Simulation summary

r²SCAN predicts that AgCdInS3 (silver cadmium indium sulfide) [Cc] has a crystallographic density D_x of 4.78 g/cc, an energy relative to the most stable decomposition products of 12 meV per atom and a cohesive energy E_c of 3.18 eV/atom.